Crystal, Symmetry, System, Theory, Result
Cd2SeTe, P3m1, "(11-20) surface, 9.1 Å film", DFT (PBE), average nearest-neighbor distance 2.676 Å; film thickness measured between the outermost atomic centers 7.529 Å; smallest interatomic separation 2.600 Å
Fe₃Ni₂(0001), No. 166, 8.1 Å slab, DFT (PBE), vacuum work function 3.82 eV